Crystal	Space group	Functional	net magnetic moment μ [Bohr magnetons per atom]
orthorhombic Mo2ReSi6	Immm	r²SCAN	0.00
orthorhombic NaOH	Cmc21	r2SCAN+rVV10	0.00
tetragonal Ti2MoSn	P4/mmm	r²SCAN	0.00
orthorhombic LaRh	Cmcm	r2SCAN+rVV10	0.00
orthorhombic ReAlSi	Fdd2	r²SCAN	0.00
tetragonal HfSiSe	P4/nmm	r2SCAN+rVV10	0.00
orthorhombic BiCdSe2Br	Pnma	HSE06+D3	0.00
Ba2ThP2	P-3m1	r2SCAN+rVV10	0.06
tetragonal LiBa2LuSi2	P-4m2	r2SCAN+rVV10	0.00
monoclinic Pb3O2I2	C2/m	r2SCAN+rVV10	0.00
orthorhombic MoB	-	r²SCAN	0.00
tetragonal Ni13Sn3Te2	I4/mmm	r²SCAN	0.00
LaAu2	Imma	r2SCAN+rVV10	0.00
magnesiotaaffeite-2N'2S (Mg3BeAl8O16)	-	r²SCAN	0.00
tetragonal KLiTe	P4/nmm	r2SCAN+rVV10	0.00
1T-LiTiS2	P-3m1	PBE	0.00